DFT results

formula; symmetry; theory; remark; largest spin moment on one atom [μB]
orthorhombic Ca2CoO3F; #67; PBE+U; -; 2.920
tetragonal NaCoBiO4; #95; PBE+U; -; 2.690
Gd7Fe4InGe12; P4/m; PBE+U; -; 6.930
hexagonal WReSe2Te2; #187; PBE+D3(BJ); doubtful; 0.002